Simulation summary

The Mössbauer hyperfine parameters of 119Sn in Sn₃V₁₂P (Pmmm) was studied in r2SCAN, where its mean isomer shift δ with respect to CaSnO₃ or SnO₂ equals 1.44 mm/s.